the Mg-Sc-Au compound MgSc2Au2 [No. 127] was studied in PET-OMat-S (machine-learned potential) (remark: without LO-TO splitting), where its highest optical phonon frequency at Γ equals 252 1/cm. Within HSE06, substitutional aluminum on the lead site (next to 2 S and 4 Te) in Pb6SSeTe4 [No. 1] (on 1 of 18 sublattice sites) is found to have a theoretical max. energy gap near E_F of 1.140 eV and a theoretical energy of the lowest unoccupied state relative to the highest occupied state of 0.000 eV. Pb substituting for Nb (12-fold site) in Nb3B2 [P4/mbm] (16.7% Pb) was studied in GAM, where its DOS within ~0.4 eV of E_F equals 0.473 states/eV per atom. A slab model of the (110) surface of strontium manganese zirconium nitride (SrMnZrN3) (~9 Å thick, indexed on the ordered crystal's axes, outermost Sr replaced by Ca) was studied in HSE06 (remark: doubtful), where its ionization potential (IP) equals 3.68 eV.